ordered TiSi0.5Ge0.5 (space group C2/m), neutral Ge monovacancy, 28-atom cell by r2SCAN+rVV10 -> density of states within about 0.4 eV of the Fermi level 0.648 states/eV per atom
ordered In0.5Ga0.5O (space group R3m), two-dimensional structure, 3 layers by PBE+D3(BJ) (remark: doubtful) -> work function 5.43 eV
BeCdHgSe3 (space group P3m1), Au substituting for Hg, 1 in 4 by r2SCANh (remark: doubtful: a missing or small moment may come from starting with too little spin, or none) -> calculated widest gap near the Fermi level 0.749 eV, net spin moment of the cell 0.000 μB, largest spin moment on one atom 0.000 μB
GaAlAs2 (space group Pmn21), Sn substituting for Ga, 1 in 8 by AM05 (remark: doubtful: it includes the strain energy of another functional's geometry) -> substitution energy 1.51 eV